At the transition-state theory on RPBE//r2SCAN+rVV10 level, the reaction O-La(iPrCp)2* + H2O + H2O → O-La(iPrCp)(OH)* + iPrCpH + H2O (co-reactant's ligand exchange; following O-H* + La(iPrCp)3 → O-La(iPrCp)2* + iPrCpH; the grafted La is bonded to two O and two OH of the surface) on (101) face of α-cristobalite (SiO2) bearing 4.9 single silanols (≡Si–OH) per square nanometre (A_cell = 1.63 nm²) (remark: r2SCAN+rVV10 missed its lab check on barriers; a higher saddle may lie on the way) shows a log10 of the first-order rate constant in s⁻¹ for barrier crossing from the adsorbed state at 100 °C of -2.2, a log10 of the first-order rate constant in s⁻¹ for barrier crossing from the adsorbed state at 200 °C of 1.0, a log10 of the first-order rate constant in s⁻¹ for barrier crossing from the adsorbed state at 300 °C of 3.1 and a log10 of the first-order rate constant in s⁻¹ for barrier crossing from the adsorbed state at 400 °C of 4.6.